Formula	Space group	System	Functional	Remark	Result
TaN	P-62m	Co substituting for Ta (6-fold site), 1 in 18	DFT (r2SCAN)	-	density of states within about 0.4 eV of the Fermi energy 0.148 states/eV per atom
KHgTlTe	F-43m	Bi substituting for Te, 1 in 8	MACE-MPA-0 (machine-learned potential)	-	ΔE_sub 1.3 eV
Nb3Rh7	P-1	neutral interstitial N, Nb-rich limit, 30-atom supercell	hybrid DFT (HSE06)	doubtful: it includes the strain energy of another functional's geometry	ΔE_f -0.2 eV
HfZr4PtS12	C2/m	-	rev-vdW-DF2	-	calculated band-gap energy 0.8 eV
Cd2P2O7	P-1	neutral P vacancy (site 2 of 2), 44-atom cell	DFT (PBEsol)	doubtful: the cell isn't fully relaxed	total spin moment m_s of the cell 3 μ_B; maximum site-projected spin moment 0.832 μ_B
Al2SiS	I-42d	Se at the S position, 10% Se doping	hybrid DFT (HSE06)	-	unit-cell parameter a 5.559 angstrom; length of lattice vector c 11.29 angstrom; average bond length at the dopant site (4 nearest neighbors) 2.519 angstrom; relative variation of the volume per atom 0.801 %
MnCuGa	P-62m	Ge at the Ga position, 1 in every 9 substituted	DFT (r2SCAN)	-	density of states within about 0.4 eV of the Fermi energy 0.435 states/eV per atom; spin polarization P close to the Fermi level -33.44 %; maximum site-projected spin moment 3.536 μ_B
Ga2AlN3	Cc	C substituting for N (site 2 of 3), 1 in 24	mTASK	-	total spin moment m_s of the cell 1 μ_B; maximum site-projected spin moment 0.356 μ_B
CeNi2P2(100) surface	I4/mmm	3.9 Å thick layer	DFT (PBEsol)	-	surface energy γ 1.7 J m⁻²
Ag2Ga2STe3	C2	-	DFT (PBEsol)	-	V/N 27 Å^3/atom
V5RuSi2	P-4m2	neutral Ru vacancy, 32-atom host supercell	DFT (r2SCAN)	-	density of states within about 0.4 eV of the Fermi energy 0.715 states/eV per atom
Au6AgSn8	R-3	-	PET-OMat-S (machine-learned potential)	-	V/N 25 Å^3/atom
TaRu3IrCo3	P-4m2	neutral Ta-on-Co antisite (next to 2 Co, 2 Ir, 6 Ru and 2 Ta), 32-atom cell	DFT-LDA	-	density of states within about 0.4 eV of the Fermi energy 1.175 states/eV per atom
Hf2CuGe(001) surface	P2_1/m	14.0 Å thick layer	HSEsol	doubtful: it includes the strain energy of another functional's geometry	surface energy γ 2.5 J m⁻²
Mg4Pt2InAl	P-6m2	Sn at the In position, 1 in every 4 substituted	DFT-LDA	doubtful	density of states within about 0.4 eV of the Fermi energy 0.266 states/eV per atom
CaGe2O5	P-1	Re at the Ge position (site 1 of 3), 1 in every 8 substituted	r²SCAN+D3(BJ)-ATM	-	ΔE_sub 1.4 eV